First-principles data

gaseous In2(C6H12NO)2(Me)4 in the saturated vapor over solid In2(C6H12NO)2(Me)4 (C6H12NO has SMILES CC([O-])=NC(C)(C)C), molecular crystal, space group P-1, hypothetical packing copied from the Al analogue | rev-vdW-DF2 (remark: this method missed its lab check on differences between like compounds; melting and decomposition are ignored; this method overstates metal-organics' vapor pressures, on average over tenfold; this functional's sublimation energies depend on the pseudopotentials) | vapor mole fraction yi at P_sat = 1 Torr 0.060
gaseous GaC8H20NO in the saturated vapor over solid Ga2(C6H14NO)2(Me)4 (C6H14NO has SMILES CC(C)N([O-])C(C)C), 1-formula-unit primitive cell of a hypothetical P-1 molecular crystal, packed as in the analogous Al compound | r²SCAN+rVV10//rev-vdW-DF2 (remark: the same calculation in rev-vdW-DF2 missed its lab check on differences between like compounds; melting and decomposition are ignored) | vapor mole fraction yi at P_sat = 1 Torr 0.029
gaseous InC6H16NO in the saturated vapor over solid In2(C2H6NO)2(Et)4 (C2H6NO has SMILES NCC[O-]), molecular crystal, P21/c symmetry, primitive-cell Z = 2, hypothetical structure with the Al analogue as template | rev-vdW-DF2 (remark: this method missed its lab check on differences between like compounds; melting and decomposition are ignored; this method overstates metal-organics' vapor pressures, on average over tenfold; this functional's sublimation energies depend on the pseudopotentials) | vapor mole fraction yi at P_sat = 1 Torr 0.0059
gaseous Cu2(C6H6F9O3P)4(O2CCF3)2 in the saturated vapor over solid Cu2(C6H6F9O3P)4(O2CCF3)2 (C6H6F9O3P has SMILES FC(F)(F)COP(OCC(F)(F)F)OCC(F)(F)F), molecular crystal in P21/c with Z = 2 in the primitive cell, ordered approximant of a disordered structure | PBE0-D4//rev-vdW-DF2 (remark: the same calculation in rev-vdW-DF2 missed its lab check on differences between like compounds; melting and decomposition are ignored; this method overstates metal-organics' vapor pressures, on average over tenfold; a very soft mode may overstate the entropy and pressure) | vapor mole fraction yi at P_sat = 1 Torr 0.79
gaseous CdBr2 in the saturated vapor over solid CdBr2, P63mc, layered, Z(primitive) = 2 | r²SCAN+rVV10//rev-vdW-DF2 (remark: the same calculation in rev-vdW-DF2 missed its lab check on differences between like compounds; melting and decomposition are ignored) | vapor mole fraction yi at P_sat = 1 Torr 0.99
gaseous LiC10H28NOSi2 in the saturated vapor over solid Li2(hmds)2(C4H10O)2 (C4H10O has SMILES CCOCC), molecular crystal, space group P-4n2, 2 formula units per primitive cell | PBE0-D4//rev-vdW-DF2 (remark: the same calculation in rev-vdW-DF2 missed its lab check on differences between like compounds; melting and decomposition are ignored; this method overstates metal-organics' vapor pressures, on average over tenfold; a very soft mode may overstate the entropy and pressure) | vapor mole fraction yi at P_sat = 1 Torr 0.038
gaseous Ga2(C2H6NO)2(Et)4 in the saturated vapor over solid Ga2(C2H6NO)2(Et)4 (C2H6NO has SMILES NCC[O-]), molecular crystal, P21/c symmetry, primitive-cell Z = 2, hypothetical structure with the Al analogue as template | r²SCAN+rVV10//rev-vdW-DF2 (remark: the same calculation in rev-vdW-DF2 missed its lab check on differences between like compounds; melting and decomposition are ignored; the molecule's bonding changes as it leaves the crystal) | vapor mole fraction yi at P_sat = 1 Torr 0.75
gaseous Zr2(NMe2)8 in the saturated vapor over solid Zr2(NMe2)8, molecular crystal, space group C2/c, 2 formula units per primitive cell, hypothetical packing copied from the Hf analogue | PBE0-D4//rev-vdW-DF2 (remark: the same calculation in rev-vdW-DF2 missed its lab check on differences between like compounds; melting and decomposition are ignored; this method overstates metal-organics' vapor pressures, on average over tenfold; a very soft mode may overstate the entropy and pressure) | vapor mole fraction yi at P_sat = 1 Torr 2e-12
gaseous AgC10H17N2 in the saturated vapor over solid Ag4(C10H17N2)4 (C10H17N2 has SMILES CC1(C)CC2CC(C)(C)[N-]C2=N1), molecular crystal, space group Fddd, 2 formula units per primitive cell, an ordered model of a disordered crystal | rev-vdW-DF2 (remark: this method missed its lab check on differences between like compounds; melting and decomposition are ignored; this method overstates metal-organics' vapor pressures, on average over tenfold; this functional's sublimation energies depend on the pseudopotentials) | vapor mole fraction yi at P_sat = 1 Torr 6.8e-11
gaseous CuC8H17N2 in the saturated vapor over solid Cu2(iPr-amd)2, molecular crystal, space group C2/c, 4 formula units per primitive cell | rev-vdW-DF2 (remark: this method missed its lab check on differences between like compounds; melting and decomposition are ignored; this method overstates metal-organics' vapor pressures, on average over tenfold; a very soft mode may overstate the entropy and pressure; this functional's sublimation energies depend on the pseudopotentials) | vapor mole fraction yi at P_sat = 1 Torr 2.3e-16
gaseous AlC12H33OSi3 in the saturated vapor over solid Al2(C4H11OSi)2(CH2SiMe3)4 (C4H11OSi has SMILES C[Si](C)(C)C[O-], CH2SiMe3 has SMILES C[Si](C)(C)[CH2-]), molecular crystal, space group P-1, 2 formula units per primitive cell, hypothetical packing copied from the Ga analogue | r²SCAN+rVV10//rev-vdW-DF2 (remark: the same calculation in rev-vdW-DF2 missed its lab check on differences between like compounds; melting and decomposition are ignored) | vapor mole fraction yi at P_sat = 1 Torr 8.5e-07